Simulation summary

When MnPd4Al5 (space group P4/mmm) is calculated with r2SCAN, the ΔEf is -0.77 eV per atom.

We ran r2SCAN on Ca2Pt4Zn5 (space group Fmmm) and found that its electronic DOS at the Fermi energy is 0.23 per eV per atom.